| compound | symmetry | case | functional | surface formation energy [J/m²] |
|---|---|---|---|---|
| L10 NiFe | - | (110) slab, 3.5 Å film | DFT-PBEsol | 2.70 |
| CuCo₂ | P3̄m1 | (101̄0) slab, 8.5 Å film | DFT-PBEsol | 2.61 |